Simulation summary

## Sn2HfSc3C2 (P3m1), neutral scandium monovacancy (site 3 of 3), pure-element reservoirs, 32-atom supercell
r²SCAN+SOC results
remark: doubtful: it includes the strain energy of another functional's geometry
formation energy E_f: 5.10 eV

## BiSc2Ba3O9 (P-3m1), neutral scandium on the barium site (site 1 of 2), pure-element reservoirs, 30-atom supercell
optB88-vdW results
remark: doubtful: it includes the strain energy of another functional's geometry
formation energy E_f: -1.79 eV

## Pt4CaSi2 (P42/mnm), neutral platinum monovacancy, pure-element reservoirs, 28-atom supercell
SevenNet-l3i5 (machine-learned potential) results
formation energy E_f: 1.40 eV

## Rb2Te5 (C2/m), neutral rubidium monovacancy, 28-atom supercell, Rb-rich conditions
PET-OMAD-S (machine-learned potential) results
formation energy E_f: 2.41 eV

## Mg2CdZn3S6 (Cm), neutral S vacancy (next to 3 Mg and 1 Zn), 48-atom cell, from the pure elements
DFT-PBEsol results
remark: doubtful: it relaxed to a cell whose proportions differ from the given one's by over 8%
formation energy E_f: 3.91 eV

## V3WTa2C6 (C2/m), neutral tantalum on the vanadium site (site 2 of 2), pure-element reservoirs, 24-atom supercell
rev-vdW-DF2 results
remark: doubtful: it includes the strain energy of another functional's geometry
formation energy E_f: -0.18 eV

## NaFrH2 (P4/nmm), neutral hydrogen interstitial, pure-element reservoirs, 32-atom supercell
BEEF-vdW results
remark: doubtful: it includes the strain energy of another functional's geometry
formation energy E_f: 2.34 eV

## Ga2Au2Ba (I4/mmm), neutral gallium monovacancy, pure-element reservoirs, 25-atom supercell
MACE-MPA-0 (machine-learned potential) results
formation energy E_f: 0.76 eV

## GaMnCuS3 (P1), neutral sulfur monovacancy (next to 1 Cu, 1 Ga and 2 Mn), pure-element reservoirs, 36-atom supercell
DFT-r2SCAN results
formation energy E_f: 3.52 eV

## high-pressure Ama2 lithium tetrahydridoborate, neutral lithium monovacancy, pure-element reservoirs, 48-atom supercell
DFT (LDA) results
remark: doubtful: it includes the strain energy of another functional's geometry
formation energy E_f: 4.71 eV

## LiB6C (Amm2), neutral boron monovacancy (site 2 of 5), pure-element reservoirs, 64-atom supercell
DFT-HSE06 results
remark: doubtful: it includes the strain energy of another functional's geometry
formation energy E_f: 5.82 eV

## In7As2Sb5 (C2/m), neutral antimony monovacancy (site 2 of 3), pure-element reservoirs, 42-atom supercell
MACE-MPA-0 (machine-learned potential) results
formation energy E_f: 0.12 eV

## Cd2Zn2SeTe3 (Pm), neutral O interstitial, 32-atom cell, from the pure elements
DFT-HSE06 results
remark: doubtful: it includes the strain energy of another functional's geometry
formation energy E_f: -0.09 eV

## Mo14VHf (Cmmm), neutral molybdenum monovacancy (site 2 of 6), pure-element reservoirs, 32-atom supercell
mBEEF results
remark: doubtful: it includes the strain energy of another functional's geometry
formation energy E_f: 3.83 eV

## Ni2Co3CuS8 (R3m), neutral nickel monovacancy (6-fold site), pure-element reservoirs, 28-atom supercell
DFT-HSE06 results
remark: doubtful: it includes the strain energy of another functional's geometry
formation energy E_f: 4.09 eV

## Zn4CdMgS6 (R3m), neutral cadmium monovacancy, pure-element reservoirs, 48-atom supercell
r²SCAN+D3(BJ) results
remark: doubtful
formation energy E_f: 3.99 eV